Computed values

PBEsol on r²SCAN geometries run on rhodium aluminide (RhAl) (Pm-3m), solute La atoms, rich limits from the elemental reference phases or the onset of spontaneous vacancy formation, neglecting secondary compound phases (remark: the same calculation in r2SCAN missed its lab check; may not be converged with the cell's size; this route is in doubt) finished: Q (V_Rh mechanism, equilibrium, Rh-rich, from the most stable site) = 9.40 eV, equilibrium E_a for Rh-vacancy-assisted diffusion from the ground-state site, Al-rich = 3.60 eV